First-principles data

| crystal | symmetry | system | theory | remark | highest phonon wavenumber at q = 0 (without LO–TO splitting) [1/cm] |
|---|---|---|---|---|---|
| hexagonal Ba₂Ga₃Si | #191 | under biaxial strain of -1% in the (112̄0) plane | GGA-PBEsol | without LO-TO splitting | 325 |